formula & space group & functional & result \\
\hline
CsSbO2 & #28 & r2SCAN, static, by perturbation theory & powder-averaged static SHG coefficient 1.31 pm/V; largest static nonlinear optical coefficient d for parallel polarisations 3.09 pm/V \\
LuRh3C & Pm-3m & DFT-PBEsol & ρ(300 K) 30 μΩ·cm \\